First-principles data

[PBE0-D3(BJ)//ωB97X-D3(BJ)] gas-phase bond fission of AuI2 yielding AuI + I (remark: not checked against measurements): bond dissociation energy at 0 K = 2.06 eV
[ωB97M-V//ωB97X-D3(BJ)] gas-phase bond fission of SiH2FBr yielding SiHFBr + H (remark: not checked against measurements): bond dissociation energy at 0 K = 3.95 eV
[ωB97M-V//ωB97X-D3(BJ)] reaction MoH(CO)4(g) → MoH(CO)3(g) + CO(g) (remark: not checked against measurements): bond dissociation energy at 0 K = 1.40 eV
[PBE0-D3(BJ)//ωB97X-D3(BJ)] the gas-phase dissociation tBu-amd → CH3C(N)NC(CH3)3 + tBu, parent molecule: the neutral radical of the N,N'-di-tert-butylacetamidinato ligand (remark: not checked against measurements): bond dissociation energy at 0 K = 2.67 eV